half-Heusler ZrCoBi, electrons by r2SCAN + spin-orbit coupling (remark: The undoped crystal's own electrons and holes change the coefficient by 10 μV/K or more up to 10¹⁹ per cm³ at 900 K, and the second set's often at heavier doping and lower temperature too. Those values hang on the gap, and on giving electrons and holes the same relaxation time. HSE06 gives these bands a gap of 1.24 eV) → Seebeck coefficient S at T = 900 K and doping concentration 1e+18 cm⁻³ -361 uV/K, Seebeck coefficient S at T = 900 K and doping concentration 1e+19 cm⁻³ -589 uV/K, Seebeck coefficient S at T = 900 K and doping concentration 1e+20 cm⁻³ -404 uV/K, Seebeck coefficient S at T = 900 K and doping concentration 1e+21 cm⁻³ -210 uV/K
Ba2 In1 La1 S5 (space group Cmc2₁, #36) by r2SCAN+rVV10 → barium phonon band centre 89 cm-1, lanthanum phonon band centre 114 cm-1, indium phonon band centre 114 cm-1, sulfur phonon band centre 210 cm-1